First-principles data

According to ωB97M-V//ωB97X-D3(BJ), gaseous ReOBr⁺ (quartet, cation of: bromooxorhenium) (remark: the doublet is spin-contaminated, so the true gap may differ much) has a relative electronic energy of the doublet state (quartet = 0) of 0.28 eV.
At the B2GP-PLYP-D3(BJ)//ωB97X-D3(BJ) level, gaseous PdS⁺ (quartet, cation of: palladium monosulfide) (remark: the doublet is spin-contaminated, so the true gap may differ much) shows a relative electronic energy of the doublet state (quartet = 0) of 0.27 eV.
At the ωB97M-V//ωB97X-D3(BJ) level, gaseous NbF2Cl⁻ (quartet, anion of: chlorodifluoroniobium) (remark: a ground state's spin is unsure) shows a relative electronic energy of the doublet state (quartet = 0) of 0.07 eV.
At the r2SCAN-D4//ωB97X-D3(BJ) level, gaseous Ti(NEtMe) (name: (ethylmethylamido)titanium) (remark: the doublet is spin-contaminated, so the true gap may differ much; a ground state's spin is unsure) shows a relative electronic energy of the doublet state (quartet = 0) of 0.42 eV.
According to r2SCAN-D4//ωB97X-D3(BJ), gaseous TaF2 (name: tantalum difluoride) (remark: the doublet is spin-contaminated, so the true gap may differ much; a ground state's spin is unsure) has a relative electronic energy of the doublet state (quartet = 0) of 0.12 eV.
According to ωB97M-V//ωB97X-D3(BJ), gaseous Fe(C2H4)(CO)3⁺ (quartet, cation of: tricarbonyl(ethylene)iron) (remark: a ground state's spin is unsure) has a relative electronic energy of the doublet state (quartet = 0) of 0.28 eV.
According to r2SCAN-D4//ωB97X-D3(BJ), gaseous ZrCp(NMe2)⁻ (quartet, anion of: (cyclopentadienyl)(dimethylamido)zirconium) (remark: a ground state's spin is unsure) has a relative electronic energy of the doublet state (quartet = 0) of 0.05 eV.
At the B2GP-PLYP-D3(BJ)//ωB97X-D3(BJ) level, gaseous Ir(dmae)⁻ (quartet, anion of: (2-dimethylaminoethoxo)iridium) (remark: a ground state's spin is unsure) shows a relative electronic energy of the doublet state (quartet = 0) of 0.25 eV.
At the ωB97M-V//ωB97X-D3(BJ) level, gaseous WCl3(OH)⁻ (quartet, anion of: trichloro(hydroxo)tungsten) (remark: the doublet is spin-contaminated, so the true gap may differ much) shows a relative electronic energy of the doublet state (quartet = 0) of 0.28 eV.
According to B2GP-PLYP-D3(BJ)//ωB97X-D3(BJ), gaseous RuBr2(CO)⁺ (quartet, cation of: dibromo(carbonyl)ruthenium) (remark: a ground state's spin is unsure) has a relative electronic energy of the doublet state (quartet = 0) of -0.06 eV.
At the B2GP-PLYP-D3(BJ)//ωB97X-D3(BJ) level, gaseous TaH⁺ (quartet, cation of: tantalum monohydride) (remark: the doublet is spin-contaminated, so the true gap may differ much) shows a relative electronic energy of the doublet state (quartet = 0) of 0.37 eV.
At the B2GP-PLYP-D3(BJ)//ωB97X-D3(BJ) level, gaseous IrCp(thf)⁻ (quartet, in loosely held pieces, anion of: (cyclopentadienyl)(tetrahydrofuran)iridium) (remark: a ground state's spin is unsure) shows a relative electronic energy of the doublet state (quartet = 0) of -0.16 eV.